Formula & Space group & Case & Functional & Remark & Result \\
\hline
gas-phase dissociative ionization e⁻ + MePO3H2 → CH3PO2OH + H⁺ + 2 e⁻ & - & parent molecule: methylphosphonic acid & ωB97M-V//ωB97X-D3(BJ) & not checked against measurements & thermochemical threshold at 0 K 18.30 eV \\
AlH(N(CH3)2) adsorbed on Al/Ir-terminated IrAl(110) & - & - & rev-vdW-DF2 & a bond is so stretched that an adsorbate may be little more than its pieces & minimum adsorbate–surface Al–Ir distance 2.40 Å; shortest aluminum-aluminum bond from adsorbate to surface 2.89 Å; minimum adsorbate–surface H–Ir distance 1.64 Å; intramolecular Al–N bond length of the adsorbed species 1.78 Å; longest carbon-nitrogen bond length in the adsorbate 1.46 Å \\
O⁻ production by DEA to gas-phase RhOI with RhI as the neutral fragment & - & - & ωB97M-V//ωB97X-D3(BJ) & not checked against measurements; unsure, as CCSD(T) disagrees & thermochemical threshold at 0 K 1.95 eV \\
a-HfO₂ with an OH site density of 6.7 sites/nm² & - & reaction SnCl4 → SnCl3* + Cl*, 1.19 nm² cell & HSE06-D3(BJ)//r2SCAN+rVV10 & r2SCAN+rVV10 missed its lab check on barriers; one patch of a glass that a learned potential made & barrier height measured from the adsorbed state 0.90 eV; saddle-point energy relative to the isolated reactants -1.39 eV \\
the reaction H2* → 2 H* on Mo(110) precovered with 6.2 Br per nm² & - & 1.12 nm² cell & rev-vdW-DF2 & - & length of the breaking H-H bond at the TS 1.12 Å; magnitude of the TS imaginary frequency with the slab atoms held fixed 817 cm^-1; q_ads(TS), net Bader charge -0.35 e; ZPE(TS) − ZPE(reactant state) -0.08 eV \\
reaction Ni(CH3N(CH3)CH2C(CH3)O)(dmap)* → Ni(dmap)* + CH3N(CH3)CH2C(CH3)O* on Ni-terminated δ-Ni2Si(100) (axes b < a < c) & - & dmap: 1-dimethylamino-2-propoxide & RPBE//rev-vdW-DF2 & the surface itself rearranges; the barrier may be too low, as DFT didn't follow the whole path; the barrier may be far too high, as the path may not begin at the reactant's lowest pose & activation energy from the adsorbed reactant 0.20 eV \\
wurtzite ZnO with uncompensated vacancies on 6.25% of the O sites & - & stress-free, Zn48O45 cell & HSE & not checked against measurements & a 3.224 Å; c lattice parameter 5.176 Å \\
nickel monoaluminide & Pm3̄m & W on Ni's site at the antiphase boundary on (112), with a shift of 1/2[11-1] & RPBE on r2SCAN geometries & not checked against measurements; may be too low, as whole planes slid & segregation energy at the site closest to the fault plane (negative = bound) -0.653 eV \\
the gas-phase dissociative ionization e⁻ + SiCl(NCO) → Si(NCO)⁺ + Cl + 2 e⁻ & - & - & CCSD(T)//ωB97X-D3(BJ) & not checked against measurements & thermochemical threshold at 0 K 11.32 eV \\
an isolated pair of neutral I and Lu atoms & - & lowest electronic state found, relative to the separate atoms & scalar-relativistic LDA & not checked against measurements & V(r = 1.5 Å) 38.23 eV; V(r = 1.6 Å) 25.01 eV; V(r = 1.8 Å) 9.046 eV; V(r = 2 Å) 1.220 eV; V(r = 2.2 Å) -2.549 eV; V(r = 2.4 Å) -4.220 eV \\
β-gallium(III) oxide & - & N interstitial (Nᵢ), net spin 1 μB at charge +4 and 0 μB at charge +3 & HISS & the same atoms are lower as another defect; the host also self-traps holes; such values missed their lab check & optical ionization energy (vertical) for hole detrapping from charge +4 3.30 eV \\
densified vitreous SiO₂ & - & one H2O molecule, at one cell's bottleneck, in a ring of 7 Si and 7 O atoms, centred 2.16 Å from the nearest atom of the undisturbed glass, closest contact H to O 1.87 Å & r2SCAN+rVV10 & not checked against measurements; the glass is a bond-switching model; a lower path may be missing & permeation energy barrier ΔE_perm (top of the easiest pathway through the glass, with the free gas as zero) 0.66 eV; migration energy Em (deepest site to the peak of the lowest-barrier path across the glass) 1.11 eV; ZPE correction to the permeation barrier 0.11 eV \\
iridium & Fm3̄m & free-standing 1.73 nm thick (100) film, 9 atomic layers, 300 K, current along [011] & r²SCAN & not checked against measurements & ballistic conductance per unit width G/W 35.4 G₀/nm; ballistic conductance per unit area 1.58 ×10¹⁵ S/m²; ratio of ballistic conductance per cross-sectional area to that of the bulk 0.789; σ/σ_bulk (same constant τ) 0.659 \\
gas-phase reaction CH3C(O)OH + cyclo[NHSiH2NHSiH2] → CH3C(O)OSiH2NHSiH2NH2 & - & second reactant: a molecular model of a silazane ring of two Si; surface modeled: silicon nitride & ωB97M-V//ωB97X-D3(BJ) & not checked against measurements; a structure keeps a stray imaginary mode & 298 K activation enthalpy for the singlet channel measured from the separated-reactant asymptote -25.5 kJ/mol \\
surface step MoF₅* + H* ⟶ MoF₄* + HF* on Mo₃Si(110) terminated by Si & - & - & harmonic transition-state theory on RPBE//rev-vdW-DF2 & a lower path, on which other bonds change too, may exist & log10 of the forward rate coefficient in s⁻¹ per surface site at 200 °C, for unit coverages of the reactants 2.7; log10 of the forward rate coefficient in s⁻¹ per surface site at 300 °C, for unit coverages of the reactants 4.7; log10 of the forward rate coefficient in s⁻¹ per surface site at 400 °C, for unit coverages of the reactants 6.1 \\
reaction Ru(EtCp)2* → Ru(cyclo[C(CHCH3)CHCHCHCH])(EtCp)* + H* on Ru(0001) precovered with 7.5 O per nm² & - & 1.59 nm² cell & r2SCAN+rVV10//rev-vdW-DF2 & the same calculation in rev-vdW-DF2 missed its lab check on clean surfaces' barriers; the barrier may be too high, as the path starts above the reactants' lowest state & activation energy from the adsorbed reactant 0.93 eV; TS energy shift, covered minus clean surface, gas-referenced 0.76 eV \\
one V atom on free-standing pristine graphene & - & where it lands & r2SCAN+rVV10 & - & net atomic charge of V from Bader analysis 0.59 e; nearest-neighbor V–C distance 2.30 Å \\
the gas-phase dissociative electron attachment e⁻ + RuMeF3 → RuF3 + CH3⁻ & - & - & r2SCAN-D4//ωB97X-D3(BJ) & not checked against measurements; a ground state's spin is unsure & thermochemical threshold at 0 K 2.26 eV \\
CH₃C(CH₃)N* + O* -> CH₃C(CH₂)N* + OH* on Co (0001) & - & - & harmonic transition-state theory on rev-vdW-DF2 & this method missed its lab check on barriers & log10 of the forward rate coefficient in s⁻¹ per surface site at 200 °C, for unit coverages of the reactants 3.3; log10 of the forward rate coefficient in s⁻¹ per surface site at 300 °C, for unit coverages of the reactants 4.9; log10 of the forward rate coefficient in s⁻¹ per surface site at 400 °C, for unit coverages of the reactants 6.1; log10 kb (s⁻¹ per site, unit coverages) at 300 °C 7.3 \\
gaseous XeF & - & name: xenon monofluoride & ωB97M-V without VV10//ωB97X-D3(BJ) & not checked against measurements & rotationally averaged electronic polarisability in the static limit 5.81 Å3 \\
amorphous InGaZnO4 & - & O atom (bonded to 3 In and 1 Zn; 3.44 Å from the defect) at an O vacancy holding one H (charge +1; as H on metal; the missing O was bonded to 1 In, 1 Ga and 1 Zn; nearest metals Ga at 2.0 Å, Zn at 2.0 Å, In at 2.5 Å, Zn at 3.2 Å and In at 3.4 Å) & LAK on r2SCAN geometries & such values missed their lab check; a learned potential made the glass & ¹⁷O NMR quadrupolar coupling parameter C_Q 3.98 MHz \\
gaseous Mo(MeCp)2 & - & name: bis(methylcyclopentadienyl)molybdenum & ωB97X-D3(BJ) & - & vibrational zero-point energy 6.108 eV \\
cyclo[CH2CH2CH2CHCHCH] adsorbed on Al-terminated γ-TiAl(110) & - & - & RPBE//rev-vdW-DF2 & the same calculation in rev-vdW-DF2 missed its lab check & ΔE_form (ref. CH₄(g) and H₂(g)) 6.73 eV \\
5-layer stack of WSe2 in AbA BcB CbC BcB CaC stacking & - & sites lettered from the bottom, anions in capitals & rev-vdW-DF2 with spin-orbit coupling & not checked against measurements & change in average atomic-site electrostatic potential from layer 1 to layer 2 (numbered from the bottom up) -41.7 mV; change in average atomic-site electrostatic potential from layer 2 to layer 3 (numbered from the bottom up) -1.3 mV; change in average atomic-site electrostatic potential from layer 3 to layer 4 (numbered from the bottom up) -0.6 mV; change in average atomic-site electrostatic potential from layer 4 to layer 5 (numbered from the bottom up) -60.0 mV \\
gas-phase reaction Pb(OiPr)4 → Pb(OiPr)3 + OiPr & - & - & a collision-limit estimate on PBE0-D3(BJ) & not checked against measurements & log10 of an upper bound on the high-pressure rate constant in s⁻¹ at 200 °C 1.3; log10 of an upper bound on the high-pressure rate constant in s⁻¹ at 300 °C 4.7; log10 of an upper bound on the high-pressure rate constant in s⁻¹ at 400 °C 7.2 \\
the aqueous cleavage of the Si-O bond of Si(OSiH3)(OH)F-OSiH3 (a cluster model of SiO2) by H3PO4 & - & 3 further explicit waters, etchant at 1 mol/L, associative path & LC-ωPBE-D3(BJ)/SMD//B3LYP-D4 & this method missed its lab check; in ωB97M-V/SMD it lies below a neighboring minimum, so is no barrier from that side & Gibbs free energy of the first transition state (Si-O bond formation) relative to the separated reactants at 25 °C 31.8 kJ/mol \\
(111) surface of silicon with every outermost atom terminated by a single hydrogen atom & - & etch step (*Si)Si(OH)3 + H2O(g) + H2O(g) → *SiH + H2O(g) + Si(OH)4(g) (H2O breaking the last Si-Si back bond, with a second H2O as the proton's relay; once the site has reacted with 2 H2O), 1.15 nm² cell & r2SCAN+rVV10 & may include the relief of strain in an etched pit & new Si-H bond length in the product 1.47 Å \\
short-circuited WN(0001)/Al₀.₆₇Sc₀.₃₃N(0001)/WN(0001) capacitor with a wurtzite film and N-terminated electrodes & - & 8 cation planes thick, ordered alloy with zigzag chains of the rarer cation, NiAs-type WN strained to fit the film, abrupt single-domain model & self-consistent HSE06 on r2SCAN+rVV10 geometries & the same calculation in HSE06 missed its lab check; an electrode reconstructed; a band edge is near the Fermi level in r2SCAN+rVV10, so carriers may spill into the film; a hybrid is unreliable in the metal & electron injection barrier at the electrode from which the polarization points away 3.52 eV; conduction-band offset from the electrode Fermi level (P toward the interface) 3.83 eV; hole injection barrier at the electrode from which the polarization points away 0.74 eV; φBp at the interface where P points from the film into the electrode 0.43 eV \\
clean (1̄11) face of ZrO₂ in the monoclinic phase & - & surface Zr atom (bonded to 5 O, and to 2 F of the adsorbate; 0.7 Å below the adsorbate-free surface's top heavy atom; one of 2 alike) beside reacted F2 (split into 2 × F (on Zr)), coverage 0.75 per nm² & HSE06 ΔSCF on r2SCAN+rVV10 geometries & its lab check passed, but had no case like this; its calibration, in a metal, may not carry over; other products may be lower; less sure for a transition metal in a compound & Zr 3d5/2 binding energy (referenced to the vacuum level of the adsorbate-free surface, calibrated to one measured line) 187.35 eV \\
beta-ZrSi & Cmcm & - & r2SCAN with spin–orbit coupling & not checked against measurements & total Fermi surface area, summed over both spins 12.9 Å⁻²; average Fermi velocity 6.33 ×10⁵ m/s; electronic density of states at the Fermi energy, N(EF) 0.241 states/(eV atom) \\
gaseous (tert-butylimido)tris(ethylmethylamido)tantalum (Ta(NtBu)(NEtMe)3) & - & N atom (bonded to C and Ta), isolated molecule & r2SCAN on r2SCAN+rVV10 geometries & - & ground-state Bader charge of N -1.30 e; Bader charge on N in the core-hole state, including the charge of the hole -1.15 e \\
HfF₄ (100) surface & - & reaction Hf* + 4 F* + 2 H2(g) → Hf vacancy + HfH2F2(g) + 2 HF(g) at a top Hf atom (originally bonded to 6 F), 1.52 nm² cell & rev-vdW-DF2//r2SCAN+rVV10 & r2SCAN+rVV10 missed its lab check on which materials etch & overall reaction energy per removed atom 7.07 eV \\